Calculated properties

| crystal | case | functional | remark | result |
|---|---|---|---|---|
| a free-standing (111) film of 5 cation layers cut from cubic P-43m HfO2 | at -1.5% biaxial strain, bare, held to its symmetry | r²SCAN+rVV10 | not checked against measurements; keeps its phase only while its symmetry is held | E_surf (mean of both faces, relative to the equally strained crystal) 1.35 J/m2; energy relative to the unstrained bulk monoclinic (P21/c) phase 527.1 meV per cation; relative energy (vs. this slab's lowest-energy structure found) 6 meV per cation; difference in vacuum energy level, positively poled face minus negatively poled face -0.08 eV |
| a free-standing (110) film of 8 cation layers cut from polar orthorhombic (Pca21) Hf0.5Zr0.5O2 | polar axis c, Hf and Zr in alternate planes, with 3 HCl taken up on each face per 37 Å² cell | r²SCAN+rVV10 | not checked against measurements | E_surf (mean of both faces, relative to the crystal and free HCl at 0 K) -0.33 J/m2; energy above the monoclinic bulk (space group P21/c), with HCl referenced to the free molecule at 0 K -55.7 meV per cation; relative energy of the parent bulk polymorph, referenced to bulk monoclinic P21/c 39.3 meV per cation; energy of adsorption on the initially bare film, per HCl (negative when energetically favoured) -1.757 eV |